Simulation summary

With r²SCAN, we obtain for the (110) surface of TiWMoAl [F-43m] (4.4 Å film) an average nearest-neighbour interatomic distance of 2.538 Å, a vertical distance between the film's topmost and bottommost nuclei of 2.824 Å and a closest atom–atom distance of 2.483 Å.

Calculations on the (010) face of AgAu4Pt [Cmc21] (14.8 Å slab) with r²SCAN yield an average nearest-neighbour interatomic distance of 2.827 Å and a closest atom–atom distance of 2.782 Å.

Calculations on the (010) face of Hg3SnSe4 [Pmn21] (15.0 Å slab) with HSE yield an average nearest-neighbour interatomic distance of 2.653 Å, a vertical distance between the film's topmost and bottommost nuclei of 13.34 Å and a closest atom–atom distance of 2.608 Å.

With GGA-PBEsol, we obtain for a (010)-oriented slab of AuYSrSe3 (film thickness ~8 Å, plane indexed on the ordered lattice, S replacing the outermost Se atoms) an average nearest-neighbour interatomic distance of 2.569 Å, a vertical height h between the lowest and highest atoms of 6.723 Å and a nearest-neighbour separation between a substitutional atom and the host film of 2.527 Å.

With HSE, we obtain for the (100) face of MgRa2F6 [I4/mmm] (8.2 Å slab) an average nearest-neighbour interatomic distance of 2.239 Å, a vertical distance between the film's topmost and bottommost nuclei of 6.777 Å and a closest atom–atom distance of 1.899 Å.

With r²SCAN, we obtain for the (11-20) face of ScCsGeBr6 [P312] (7.0 Å slab) an average nearest-neighbour interatomic distance of 2.645 Å, a vertical distance between the film's topmost and bottommost nuclei of 6.344 Å and a closest atom–atom distance of 2.432 Å.

Calculations on the (11-20) surface of Rh3Cu [P-6m2] (4.0 Å film) with r²SCAN yield an average nearest-neighbour interatomic distance of 2.471 Å, a vertical distance between the film's topmost and bottommost nuclei of 2.452 Å and a closest atom–atom distance of 2.393 Å.

Calculations on the (110) surface of CrCo5Al4 [P4/mmm] (6.0 Å film) with GGA-PBEsol yield an average nearest-neighbour interatomic distance of 2.383 Å, a vertical distance between the film's topmost and bottommost nuclei of 4.218 Å and a closest atom–atom distance of 2.258 Å.